Simulation summary

formula; system; functional; Bader charge of one Al atom 2.9 Å from the defect center [e]; Bader charge of one Al atom 3.0 Å from the defect center [e]; Bader charge of one Al atom 3.1 Å from the defect center [e]; Al Bader charge (mean of 2 atoms, 3.2 Å from defect centre) [e]; Bader charge of one Al atom 3.3 Å from the defect center [e]; Bader charge of one O atom 4.2 Å from the defect center [e]
corundum (Al2O3); complex formed by hydrogen at an interstitial site and a substitutional silicon impurity at the aluminum site, q = 0; DFT (r2SCAN); 2.51; 2.51; 2.51; 2.51; 2.51; -1.66